When Li4NiRuO6 (space group C2, No. 5) is calculated with r²SCAN+U, the incompressibility is 113 GPa.